DFT results

At the ωB97X-D3(BJ) level, the protonolysis reaction HfFI$_{3}$(g) + HI(g) → HfI$_{4}$(g) + HF(g) shows a R_Hf–F (reacting bond in reactant 1) of 1.88 Å, a Hf-F Mayer BO (reacting bond, reactant 1) of 1.08, a Hirshfeld charge of Hf in the first reactant of 0.55 e, a separation between the H and I atoms of the second reactant's reacting bond of 1.61 Å and a Mayer's bond order for the reacting hydrogen-iodine bond in the second-listed reactant of 0.99.